Calculated properties

(010) In5AlAs6 surface (Cm), 19.1 Å thick
functional: PBEsol
⟨d_NN⟩: 2.560 angstrom
film thickness (nucleus to nucleus): 17.70 angstrom
shortest interatomic distance: 2.464 angstrom

(001) scheelite-type ZrGeO4 surface, 7.9 Å thick
functional: PBEsol
⟨d_NN⟩: 1.844 angstrom
film thickness (nucleus to nucleus): 7.051 angstrom
shortest interatomic distance: 1.794 angstrom

(11-20) Al2CS surface (R3m), 6.9 Å thick
functional: PBEsol
⟨d_NN⟩: 1.998 angstrom
film thickness (nucleus to nucleus): 5.597 angstrom
shortest interatomic distance: 1.846 angstrom

VSeTe (P-3m1), sheet, 2 layers
functional: PBE+D3(BJ)
⟨d_NN⟩: 2.550 angstrom
thickness excluding van der Waals radii: 9.649 angstrom
average layer-to-layer distance: 6.191 angstrom

sudburyite (PdSb), (10-10)-oriented surface, 10.5 Å thick
functional: LDA
⟨d_NN⟩: 2.665 angstrom
film thickness (nucleus to nucleus): 8.998 angstrom
shortest interatomic distance: 2.649 angstrom

Zr4CN (Cmmm), (010) surface, 15.3 Å film
functional: PBEsol
⟨d_NN⟩: 2.250 angstrom
film thickness (nucleus to nucleus): 14.37 angstrom
shortest interatomic distance: 2.199 angstrom

(0001) hcp Pd surface (P63/mmc), 11.4 Å thick
functional: PBEsol
⟨d_NN⟩: 2.725 angstrom
film thickness (nucleus to nucleus): 9.104 angstrom
shortest interatomic distance: 2.725 angstrom

(11-20) ordered PbS0.8Se0.2 surface (R-3m), 6.3 Å thick
functional: PBEsol
⟨d_NN⟩: 2.744 angstrom
film thickness (nucleus to nucleus): 4.162 angstrom
shortest interatomic distance: 2.629 angstrom

(100) Ga2InSb3 surface (I-4m2), 8.7 Å thick
functional: LDA
⟨d_NN⟩: 2.652 angstrom
film thickness (nucleus to nucleus): 7.236 angstrom
shortest interatomic distance: 2.603 angstrom

HfSSe (P3m1), 2D slab, 3-layer
functional: PBE+D3(BJ)
⟨d_NN⟩: 2.585 angstrom
thickness excluding van der Waals radii: 14.92 angstrom
average layer-to-layer distance: 5.941 angstrom

chalcopyrite CuInS2 (I-42d), (110) surface, 5.9 Å film
functional: PBE
⟨d_NN⟩: 2.310 angstrom
film thickness (nucleus to nucleus): 4.300 angstrom
shortest interatomic distance: 2.232 angstrom

gamma-InSe (R3m), sheet, 2 layers
functional: PBE+D3(BJ)
⟨d_NN⟩: 2.662 angstrom
thickness excluding van der Waals radii: 13.70 angstrom
average layer-to-layer distance: 8.324 angstrom

MgHgZnS3 (P3m1), (11-20) surface, 4.0 Å film
functional: PBEsol
⟨d_NN⟩: 2.285 angstrom
film thickness (nucleus to nucleus): 2.504 angstrom
shortest interatomic distance: 2.178 angstrom

(110) B2 ZnTi surface (Pm-3m), 13.1 Å thick
functional: PBEsol
⟨d_NN⟩: 2.681 angstrom
film thickness (nucleus to nucleus): 11.45 angstrom
shortest interatomic distance: 2.651 angstrom

(11-20) Li2FCl surface (P3m1), 7.1 Å thick
functional: PBE
⟨d_NN⟩: 1.941 angstrom
film thickness (nucleus to nucleus): 6.114 angstrom
shortest interatomic distance: 1.774 angstrom

(001) RuTiGe surface (P4/nmm), 12.1 Å thick
functional: PBEsol
⟨d_NN⟩: 2.580 angstrom
film thickness (nucleus to nucleus): 9.434 angstrom
shortest interatomic distance: 2.559 angstrom